Computed values

## O7Sr9 (space group P-3m1), spin-orbit: if heavy
r²SCAN results
ρ(300 K) for 8 nm × 8 nm wire (r2SCAN, SOC-corrected where applicable): 75.4 μΩ-cm

## GeNTi2 (space group P63/mmc), spin-orbit: if heavy
r²SCAN results
ρ(300 K) for 8 nm × 8 nm wire (r2SCAN, SOC-corrected where applicable): 22.8 μΩ-cm

## PdBe4Al (space group F-43m), spin-orbit: if heavy
r²SCAN results
ρ(300 K) for 8 nm × 8 nm wire (r2SCAN, SOC-corrected where applicable): 25.8 μΩ-cm

## Zr2Al5Si (space group P21/m)
r²SCAN results
ρ(300 K) for 8 nm × 8 nm wire (r2SCAN, SOC-corrected where applicable): 28.4 μΩ-cm
r2SCAN Drude scattering time τ of electrons at 300 K, including any SOC correction: 23.9 fs
phonon-limited resistivity at 77 K from the Ziman formula (r2SCAN, including any spin-orbit correction): 1.39 μΩ-cm
r2SCAN plasma frequency: 3.95 eV
d ln ρe-ph/dT at T = 300 K (r2SCAN, SOC-corrected where applicable): 0.396 % per K
r2SCAN electrical resistivity anisotropy ratio (max/min, including any SOC correction): 1.07